Calculated properties

Compound & Case & Theory & Remark & Initial-state Ge 2p binding-energy shift from the perfect crystal (mean over 4 atoms 2.7 Å from the defect's centre) [eV] & Initial-state Ge 2p binding-energy shift from the perfect crystal (mean over 12 atoms 4.1 Å from the defect's centre) [eV] \\
\hline
Ge (germanium) & Te_Ge center, at the experimental lattice parameters, charge state +2 & r2SCAN & such values missed their lab check; one k-point can split like atoms by about 0.3 eV & 0.99 & 0.46 \\